DFT results

We ran r²SCAN on Li₂BiCO₇P [#4] and found that its hole effective mass along [010] is 0.56 m₀ and its hole effective mass at 4° from the c axis is 5.4 m₀. When K₄AtBr₃ [#65] is calculated with r2SCAN+rVV10, the E above hull is 16 meV/atom, the calculated density is 3.33 g cm⁻³ and the ΔHf (incl. SOC) is -1.809 eV/atom. We ran r²SCAN on Mg2ScNbN4 [P2/m] and found that its average atomic basin volume of magnesium from Bader analysis is 4.8 Å³, its average atomic basin volume of scandium from Bader analysis is 8.2 Å³, its average atomic basin volume of niobium from Bader analysis is 9.7 Å³ and its average atomic basin volume of nitrogen from Bader analysis is 14.5 Å³. When Zn₃Ni₄Mn [#166] is calculated with r²SCAN, the interband contribution to ε2 at 3 eV is 11 and the interband contribution to ε2 at 5 eV is 6.8. We ran r²SCAN on Rb3CaF6 [P-1] and found that its dNN(F–F) is 1.99 Å, its shortest Ca–F bond length is 2.20 Å and its shortest Rb–F bond length is 2.74 Å. When C₁₁H₁₀Cl₂CuIN₂S₂ [#2] is calculated with r2SCAN+rVV10, the average N Bader charge is -1.32 e, the average H Bader charge is 0.09 e, the average Cu Bader charge is 0.55 e, the average C Bader charge is 0.18 e, the average S Bader charge is 0.10 e and the average I Bader charge is -0.53 e. We ran r²SCAN on InTaS2 [P-6m2] and found that its average atomic basin volume of indium from Bader analysis is 27.0 Å³, its average atomic basin volume of tantalum from Bader analysis is 12.9 Å³ and its average atomic basin volume of sulfur from Bader analysis is 21.9 Å³. When NiBa₂ [#136] is calculated with r²SCAN, the average Ba Bader charge is 0.79 e and the average Ni Bader charge is -1.58 e.